Simulation summary

Task: estimate the PBE result for aluminum incorporated on the germanium sublattice (Al_Ge) in rhombohedral Mg2GeSiO6 (#146) (1/4 substitution).
Answer: net magnetic moment of the simulation cell (spin only) 1 μB and largest single-site spin moment (m_max) 0.080 μB

Task: estimate the PBE+D3(BJ) result for nitrogen incorporated on the oxygen sublattice (N_O) (next to 6 Mg) in tetragonal ZnCdMg6O8 (#123) (1/16 substitution) (remark: doubtful: the moment doesn't fit the electron count, so bands are partly filled on this k-mesh).
Answer: net magnetic moment of the simulation cell (spin only) 0.775 μB and largest single-site spin moment (m_max) 0.360 μB

Task: estimate the r²SCAN+D3(BJ)-ATM result for a neutral missing scandium atom (V_Sc) in wolframite-type scandium orthotantalate (periodic cell with 24 atoms).
Answer: net magnetic moment of the simulation cell (spin only) 3 μB and largest single-site spin moment (m_max) 0.799 μB

Q: What does PBEsol+D3 give for germanium incorporated on the gallium sublattice (Ge_Ga) in rhombohedral GaIn3P4 (#160) (1/4 substitution) (remark: doubtful)?
A: The net magnetic moment of the simulation cell (spin only) is 0.225 μB and the largest single-site spin moment (m_max) is 0.048 μB.